Simulation summary

HSE06 gives Cs2KRbMg2Cd2Sb4 (space group Fmm2) (+2.4% uniaxial strain along [100]) a volume of 36.0 Å³/atom.
rev-vdW-DF2 gives CI4 (carbon tetraiodide) (space group Cmc21) a hole mass (harmonic mean over directions) of 0.992 m_e.
HSE06 gives Ru4HfGe3 (space group Pmmm) a computed band gap of 0.00 eV.
PBEsol gives Na4SnPb3Br12 (space group I4/m) an electron effective mass of 0.19 m_e.
PBEsol gives ordered Mo0.5W2.5Ir2Ni (space group Cm) ((001)-plane biaxial strain: +1.2%) a volume of 14.4 Å³/atom.
r2SCAN predicts that Zn3Se2S (space group Pm) has a hole mass (harmonic mean over directions) of 0.369 m_e.
PBEsol predicts that TiHfC (space group P4/nmm) has a formation energy of -0.39 eV/atom.
LDA gives Pd5ScAs (space group P4/mmm) a volume of 15.3 Å³/atom.